{"formula": "3C-carborundum", "sg": "F4̄3m", "case": "carbon vacancies, charge state +2, free-carrier scattering neglected, defect concentration 1 × 10²⁰ cm⁻³", "xc": "HSE06 (partly with r2SCAN force constants) + T-matrix and Boltzmann transport", "remark": "the same calculation in r2SCAN missed its lab check on dopants that give free carriers; the defect's scattering is probably a little low; may not be converged in the phonon mesh; from a small supercell, whose images affect the defect strongly; a lower structure may have been missed; this charge state may not be the stable one", "lattice thermal conductivity at 300 K (free paths limited by boundaries to 20 nm) [W/(m K)]": 29.9, "lattice thermal conductivity at 300 K (free paths limited by boundaries to 100 nm) [W/(m K)]": 62.6, "lattice thermal conductivity at 300 K (free paths limited by boundaries to 1000 nm) [W/(m K)]": 105}